ordered Ta0.5Nb0.5C (P-6, #174) (uniaxial [0001] strain of +1.5%) was studied in PBE, where its density of states within about 0.4 eV of the Fermi level equals 0.556 states/eV per atom, its energy relative to the unstrained cell equals 2.426 meV/atom and its uniaxial stress, positive in tension equals 5.113 GPa.